Computed values

[HSE] Mg3Zn9Al2 (Immm), (010) surface, 9.5 Å film (remark: doubtful: it includes the strain energy of another functional's geometry): surface formation energy = 0.91 J m⁻²
[rVV10] AgC4NH3I (P-1), Al_C (site 3 of 4), 1 in 16: energy of substitution = 1.59 eV
[HSE12s] NbPdSi(010) surface (Pnma), 9.4 Å film: mean density of states in a window of roughly ±0.2 eV centred on E_F = 0.565 states/eV per atom
[TM] SrRh6As4 (P-6m2), C_i^{0}, 33-atom cell: mean density of states in a window of roughly ±0.4 eV centred on E_F = 0.488 states/eV per atom